Simulation summary

crystal & symmetry & system & theory & theoretical energy band gap [eV] \\
\hline
GdCuO$_{2}$ & P6$_{3}$/mmc & -3% biaxial strain in (0001), no Poisson relaxation & PBEsol+SOC & 2.15 \\